Calculated properties

Within Stillinger-Weber (force field), a 2D sheet of W2MoS6 (+1% biaxial strain in its plane) is found to have a strain energy of 2.561 meV atom⁻¹ and a mean in-plane 2D stress (positive = tensile) of 1.417 N/m. Ti4HgPbC2 (space group P-6m2) (+1% biaxial strain in the (11-20) plane) was studied in PBE, where its electronic density of states near the Fermi level (within about 0.2 eV) equals 0.411 states/eV per atom. Within MACE-MPA-0 (machine-learned potential), monoclinic ordered Sn0.5Si0.5O2 (space group P21) (+1.2% uniaxial strain along [100]) is found to have a cell volume per atom of 15.9 Å^3/atom. hexagonal ordered Ge1.5Sn1.5N4 (space group P-6) was studied in PET-OMat-S (machine-learned potential), where its lowest q = 0 optical phonon frequency ν_opt (minus sign if imaginary) equals -148.2 cm-1. Within PBE, tetragonal Tl2Te5 (space group I4/m) is found to have a lowest q = 0 optical phonon frequency ν_opt (minus sign if imaginary) of 20.52 cm-1. Within r²SCAN, tetragonal In2Co3Ni3C2 (space group P-4m2) is found to have an electronic density of states near the Fermi level (within about 0.2 eV) of 0.650 states/eV per atom, a spin polarization around the Fermi energy of -41.53 % and a largest single-site spin moment (m_max) of 1.169 Bohr magnetons. Within PBE, TiTaNbC3 (space group I4mm) (-1% uniaxial strain along [110]) is found to have a calculated band-gap energy of 0.00 eV. orthorhombic W3NbGeSi7 (space group Imm2) was studied in SevenNet-0 (machine-learned potential), where its bulk modulus B equals 191 GPa. trigonal Pb6C5Ge (space group P3m1) was studied in optB88-vdW, where its formation enthalpy equals 1.34 eV/atom. Within HSE06@PBE, rhombohedral ordered Mg0.5Cd0.5S (space group R3m) (+2% biaxial strain in the (0001) plane, other dimensions held) is found to have a calculated band-gap energy of 2.78 eV. Within LDA, SnZnS2 (space group P4mm) (at 2 GPa) (remark: doubtful) is found to have an electronic density of states near the Fermi level (within about 0.4 eV) of 0.216 states/eV per atom. Within PET-OMAD-S (machine-learned potential), rhombohedral CsLaS2 (space group R-3m) (+1% biaxial strain in the (0001) plane) is found to have a cell volume per atom of 31.8 Å^3/atom. trigonal Sn2GeC5 (space group P3m1) was studied in r2SCAN+rVV10, where its cell volume per atom equals 12.6 Å^3/atom. monoclinic AlB3N4 (space group Pm) (+3.6% shear strain between [100] and [010]) was studied in GFN1-xTB (tight binding), where its strain energy equals 5.709 meV atom⁻¹ and its shear stress τ equals 6.292 GPa. tetragonal Sr2TiRuO6 (space group P4/mmm) was studied in r²SCAN, where its electronic density of states near the Fermi level (within about 0.2 eV) equals 0.137 states/eV per atom, its spin polarization around the Fermi energy equals -88.35 % and its largest single-site spin moment (m_max) equals 1.424 Bohr magnetons. tetragonal ordered LiTa0.5Nb0.5O3 (space group I4mm) (+1.5% biaxial strain in the (001) plane) was studied in PBEsol, where its cell volume per atom equals 12.5 Å^3/atom. Within PET-OMat-S (machine-learned potential), tetragonal BaFeSnTe4 (space group I-4) is found to have a lowest q = 0 optical phonon frequency ν_opt (minus sign if imaginary) of -53.04 cm-1. Within r²SCAN, Hg2SSe (space group R-3m) is found to have a formation enthalpy of -0.07 eV/atom. Within mBJ, hexagonal CaTeO4 (space group P6222) is found to have a calculated smallest direct gap of 4.821 eV. PdF2-type MgF2 (at 10 GPa) was studied in PBE (remark: doubtful), where its hole eff. mass (directional harmonic avg.) equals 2.595 m₀. In2AlSb3 (space group I-4m2) was studied in r²SCAN, where its cell volume per atom equals 33.2 Å^3/atom. Within PET-OMAD-S (machine-learned potential), rhombohedral In4NAs3 (space group R3m) (-2.4% biaxial strain in the (10-10) plane) is found to have a cell volume per atom of 24.2 Å^3/atom. Within PBEsol, monoclinic ordered GaP0.4As0.2Sb0.4 (space group Cm) is found to have a calculated smallest direct gap of 0.333 eV. Within PBEsol, Sn9Si7 (space group Cmm2) (-1.6% biaxial strain in the (001) plane) is found to have a calculated band-gap energy of 0.00 eV. Within PBE, monoclinic ordered Mg0.25Hg0.25Zn0.5Te (space group Cm) is found to have a calculated smallest direct gap of 0.567 eV. SrAg2ZrSn2 (space group R3m) (+1.6% biaxial strain in the (0001) plane) was studied in MACE-MPA-0 (machine-learned potential), where its cell volume per atom equals 26.4 Å^3/atom. Within PBE, orthorhombic Al4NSb3 (space group Amm2) (remark: doubtful) is found to have an electronic density of states near the Fermi level (within about 0.2 eV) of 0.248 states/eV per atom. tetragonal Ta2NbC3 (space group I4/mmm) was studied in PET-OMAD-S (machine-learned potential), where its arithmetic mean of the Voigt and Reuss shear moduli equals 151.8 GPa, its Young's modulus E in the Hill approximation equals 389.5 GPa, its c11 equals 487.7 GPa, its c12 equals 270.0 GPa, its c13 equals 141.0 GPa and its c33 equals 605.3 GPa. Within r2SCAN+D3(BJ), triclinic ordered TaWSe3.5Te0.5 (space group P1) (+1.6% uniaxial strain along [001]) is found to have a strain energy of 1.386 meV atom⁻¹ and a tension-positive uniaxial stress of 1.804 GPa. rhombohedral ZrNbBSi (space group R3m) (on the lattice of ZrNbCSi) was studied in PW91, where its electronic density of states near the Fermi level (within about 0.2 eV) equals 0.375 states/eV per atom and its mean magnitude of the group velocity on the Fermi surface equals 4.172 10⁵ m/s. ZnGeN2 (space group P21/c) was studied in PET-OMat-S (machine-learned potential), where its formation enthalpy equals -0.18 eV/atom. Within PET-MAD-S 1.6 (machine-learned potential), orthorhombic HfTa2Ge6 (space group C222) (-2% biaxial strain in the (100) plane) is found to have a strain energy of 15.35 meV atom⁻¹ and a mean in-plane stress σ∥ (positive = tensile) of -7.806 GPa.